r2SCAN with semicore states run on non-crystalline In–Ga–Zn oxide with [In]:[Ga]:[Zn] = 3:1:1, In atom (bonded to 6 O at 2.06 to 2.31 Å), defect-free, quenched sample 7 (remark: such values missed their lab check, which had only other elements; a learned potential made the glass) finished: C_Q(¹¹⁵In) = -151 MHz
LDA run on Ca- and Mo-codoped o-ZrO2 (Pca2₁), Ca at 6.25% and Mo at 6.25% of the cation sublattice, stress-free, one quasi-random Zr28Ca2Mo2O64 cell, uniform polarization reversal through the tetragonal structure (remark: not checked against measurements) finished: relative energy of the reversed state (initial state = 0, dopants not redistributed) = -7.4 meV per formula unit, spontaneous polarization Ps (half the switched charge along c) = 55.8 μC/cm2
TASK run on phosphorus vacancy near the interface of Al2O3 with the In-terminated (001) surface of InP, 2.0 Å into the InP from interface 1, the upper cation-terminated (001) face of InP against Al2O3 (remark: one site in one model; shallow levels aren't counted; includes a wider rearrangement of the stack) finished: stable charge state q at EF = EV (InP) = 1 e, charge state with the lowest formation energy for EF at the CBM of InP = -1 e
rev-vdW-DF2 run on reaction TiCpCl3* → Ti(cyclo[CCHCHCHCH])Cl3* + H* on Al-terminated γ-TiAl(110) precovered with 17.5 Al per nm², 1.37 nm² cell (remark: the barrier may be too low, as DFT didn't follow the whole path; the saddle is mainly another motion than the bond's breaking) finished: breaking C-H bond distance at the TS = 1.18 Å, absolute value of the transition-state imaginary frequency, frozen slab = 22 cm⁻¹, q_ads(TS), net Bader charge = -1.47 e, ZPE difference between transition state and initial state = -0.09 eV
PBEsol run on bare InP(110) surface, band of the antisymmetric N-C stretch of CH3 bonded to N (one mode per cell) at the reacting site after the step SiMe3(NMe2) → SiMe3* + NMe2*, 1.5 nm² cell (remark: the product may have lower forms) finished: mean bond length ⟨r⟩ of the stretching bonds = 1.440 Å
harmonic transition-state theory on RPBE//rev-vdW-DF2 run on the reaction SiCl4* → SiCl3* + Cl* on Si-terminated C54-TiSi2(111) precovered with 10.3 Cl per nm², 1.36 nm² cell (remark: the surface itself rearranges; the layer rearranges into a lower form than its reference; an adsorbed state may be short-lived; the layer has a lower arrangement that the search missed; the barrier may be too high, as the path starts above the reactants' lowest state; counts from the reactant's rearranged layer; the top may be too high, as its layer is in a higher form than the reactant's; may include a further rebuilding of the surface; the barrier may be too low, as DFT didn't follow the whole path; may be too fast, as any rise to the separated fragments isn't counted; the reactant is unbound in this method, so this means little) finished: base-10 logarithm of the forward reaction rate constant in s⁻¹ at 200 °C = -15.3, base-10 logarithm of the forward reaction rate constant in s⁻¹ at 300 °C = -10.4, base-10 logarithm of the forward reaction rate constant in s⁻¹ at 400 °C = -6.9
r2SCAN run on amorphous In-Ga oxide (In:Ga = 2:1), In atom (with a share of the trapped electrons; neighbours O at 2.07, 2.19, 2.25 and 2.28 Å; nearest metal Ga at 2.68 Å; 1.69 Å from the defect) at an O vacancy (charge 0; the missing O was bonded to 2 In and 2 Ga; nearest metals In at 1.7 Å, Ga at 1.7 Å, In at 2.1 Å, Ga at 2.9 Å and Ga at 3.6 Å) (remark: a learned potential made the glass; includes a lasting rearrangement of the glass) finished: number of s electrons gained within the atom's sphere on introducing the defect = 0.11
PBEsol run on Si(110) slab with H atoms on the remaining surface sites, band of the antisymmetric deformation of SnH3 bonded to Si (2 modes per cell) at the reacting site after the step SnH4(g) → SnH3* + H* (at two bonded surface atoms (bare Si and bare Si)), 1.3 nm² cell (remark: not checked against measurements; the product may have lower forms) finished: absolute IR intensity A per cell (E-field perpendicular to the surface) = 2.4 km/mol
r2SCAN+rVV10 run on tetragonal HfO2 (P42/nmc) doped with carbon on 1.56% of the anion sites, charge-balanced by oxygen vacancies on 1.56% of the O sites, stress-free, Hf32CO62 cell (remark: not checked against measurements; the tetragonal cell is distorted, and is tetragonal only on average; the atoms moved further after the cell was relaxed, which leaves some stress) finished: shortest lattice parameter of the pseudocubic cell = 5.063 Å, pseudocubic lattice parameter bpc, with apc ≤ bpc ≤ cpc = 5.065 Å, longest edge of the pseudocubic cell = 5.156 Å
HSE06 on r2SCAN geometries run on amorphous In-Ga-Zn oxide (In:Ga:Zn = 4:1:1), O atom (bonded to 3 In; to 4 In without the defect; 3.21 Å from the defect) at interstitial H (charge -1; as a hydroxyl; nearest metals In at 2.6 Å, In at 2.7 Å, In at 2.7 Å, In at 2.7 Å and In at 2.7 Å) (remark: such values missed their lab check; a learned potential made the glass; the structure isn't a minimum in HSE06; it may ionize in a larger cell; metals trap two of the electrons, and in HSE06 such forms are almost never as stable as charge +1) finished: ¹⁷O quadrupole coupling C_Q (eQV_zz/h) = 5.12 MHz
r2SCAN run on cubic CoSi2 [Fm-3m, #225], Sc diffusion via vacancies, starting from Sc on Co's site and a vacancy of Co, whose lowest pair has Sc moved to Si's site (remark: not checked against measurements; activation energies built on it missed their lab check) finished: migration energy for three-dimensional diffusion = 2.39 eV, energy of the highest solute–vacancy exchange transition state above the lowest-energy solute–vacancy pair = 2.39 eV
PBEsol on r2SCAN geometries run on substitutional gold on an titanium site in a-TiN, mean over sites (remark: not checked against measurements; a learned potential made the glass; some hops differ from the host atom's; other atoms move most in some hops; some hops don't start from their lowest state; only 2 sites gave a value; sites were chosen for an easy hop of the host's atom) finished: ΔQ relative to Ti self-diffusion (ΔEm − Eb, vacancy mechanism, Eb > 0 for attraction) = -1.54 eV